Simulation summary

r2SCAN, from the optical spectrum predicts that Cs2Cu5NiSe6 [P-4m2] (wavelength: 555, thickness: 200) has a plasma energy of the free electrons of 1.65 eV.

r²SCAN gives Y2GaSi [#38] a formation energy of -0.86 eV/atom.

Eliashberg theory (on r2SCAN's linear response, with PBEsol's spin-orbit correction) gives TaNbN3 [#148] (spin-orbit: if heavy) a superconducting temperature by isotropic Eliashberg theory of 27.7 K, a superconducting temperature by anisotropic Eliashberg theory in r2SCAN, with any correction for spin-orbit coupling of 29.1 K, an electron-phonon coupling λ of 1.59, a logarithmic mean energy of the phonons that couple in r2SCAN, with any correction for spin-orbit coupling of 20.1 meV, a Sommerfeld coefficient γ in r2SCAN, with any correction for spin-orbit coupling of 13.12 mJ/(mol K²) and a London penetration depth without defects in r2SCAN, with any correction for spin-orbit coupling of 102 nm.

r2SCAN+rVV10 gives a (001) slab of PbSe4 [#1] a surface energy of 0.17 J/m2.

r²SCAN gives a (102) slab of Mo2O [#141] a surface energy of 1.50 J/m2.

r²SCAN gives a (105) slab of BaPt2Be2 [#139] a work function of 2.65 eV.

r2SCAN+rVV10 predicts that KBaCu2Sb2 [P21/c] has a formation energy of -0.56 eV/atom.

r²SCAN gives BaMgMn2O6 [#162] a formation energy of -2.50 eV/atom.